Fe4Ni, thin (10-11)-oriented layer, ~8 Å thick ({733} of the parent cubic lattice) / r2SCAN / density of states within about 0.2 eV of the Fermi level: 0.793 states/eV per atom / spin polarisation near the Fermi level: -61.26 % / largest spin moment on one atom: 3.107 μB
Ag4ZnIn2 (C2/m, monoclinic), (100)-oriented surface, 11.6 Å slab / optB88-vdW (remark: doubtful) / density of states within about 0.2 eV of the Fermi level: 0.434 states/eV per atom
Heusler MgNi2In, (110)-oriented surface, 4.3 Å slab / LDA / density of states within about 0.2 eV of the Fermi level: 0.590 states/eV per atom
Nb2Ru (P-3m1), (11-20) surface, 6.7 Å film / r2SCAN (remark: doubtful) / density of states within about 0.2 eV of the Fermi level: 0.823 states/eV per atom
Ta2VMo3 (P4/mmm), (101) surface, 9.0 Å film / HISS+SOC / density of states within about 0.2 eV of the Fermi level: 0.543 states/eV per atom
FeIr2Rh (I4/mmm), (100) surface, 3.8 Å film / TM / density of states within about 0.2 eV of the Fermi level: 1.375 states/eV per atom / spin polarisation near the Fermi level: -11.81 % / largest spin moment on one atom: 3.029 μB
ZrNb2VN4 (Imm2, orthorhombic), (100)-oriented surface, 5.9 Å slab / r2SCAN / density of states within about 0.2 eV of the Fermi level: 0.603 states/eV per atom
V4W5 (C2/m, monoclinic) / HSE12s / density of states within about 0.2 eV of the Fermi level: 0.616 states/eV per atom
Sc4Ir2Si, thin (0001)-oriented layer, around 15 Å in thickness, indices relative to the ordered structure's axes, outermost Sc exchanged for Ti / MS-B86bl / density of states within about 0.2 eV of the Fermi level: 0.448 states/eV per atom / spin polarisation near the Fermi level: -18.77 % / largest spin moment on one atom: 0.672 μB
Nb2Se3 (P3m1, trigonal) / rMS-RPBEl / density of states within about 0.2 eV of the Fermi level: 0.457 states/eV per atom
LaIrAuGa2 (P4/nmm, tetragonal), (100)-oriented surface, 4.3 Å slab / PBEsol / density of states within about 0.2 eV of the Fermi level: 0.494 states/eV per atom
SrIrCuZn (R3m, rhombohedral) / mBEEF / density of states within about 0.2 eV of the Fermi level: 0.418 states/eV per atom / mean Fermi velocity: 4.998 10⁵ m/s
Nb8Fe (Fmmm, orthorhombic) / r2SCAN / density of states within about 0.2 eV of the Fermi level: 0.946 states/eV per atom
CaZnGe (P-6m2, hexagonal) / PBEsol / density of states within about 0.2 eV of the Fermi level: 0.271 states/eV per atom / shear modulus (Hill average): 40.21 GPa / Young's modulus (Hill average): 97.18 GPa / elastic constant C11: 151.5 GPa / elastic constant C12: 35.91 GPa / elastic constant C13: 26.89 GPa
Pd2AgSn2 (P-3m1, trigonal), (10-10)-oriented surface, 11.8 Å slab / MS-B86bl / density of states within about 0.2 eV of the Fermi level: 0.389 states/eV per atom
MgCoAs (Pnma, orthorhombic), (110)-oriented surface, 5.0 Å slab / r2SCAN+rVV10 / density of states within about 0.2 eV of the Fermi level: 0.249 states/eV per atom / spin polarisation near the Fermi level: -53.35 % / largest spin moment on one atom: 1.626 μB